Task: estimate the r2SCAN on HSE06 geometries result for Zn on Si's site next to Zn on Si's site in diamond cubic Si [Fd-3m] (charge -1, spin 1/2, about C2h symmetry) (remark: probably depends on the cell's size).
Answer: total spin-up minus spin-down population of the Si atoms 0.89 electrons and total spin-up minus spin-down population of the Zn atoms 0.11 electrons